First-principles data

With DFT-LDA, we obtain for a (1 0 0)-oriented orthorhombic SnSi₄C surface (space group Imm2, orthorhombic) (d_slab = 5.4 Å) a WF of 5.01 eV. With EV93, we obtain for a (1 1 0)-oriented tetragonal BaAu₂ surface (space group I4₁/amd, tetragonal) (d_slab = 7.8 Å) a WF of 2.31 eV. With r2SCAN+rVV10, we obtain for a (0 1 0)-oriented orthorhombic Ta₅Cr surface (space group Cmmm, orthorhombic) (d_slab = 13.6 Å) a WF of 4.92 eV. With mTASK, we obtain for the (100) surface of BaMgIn3 (space group I-4m2) (9.5 Å film) a WF of 3.12 eV.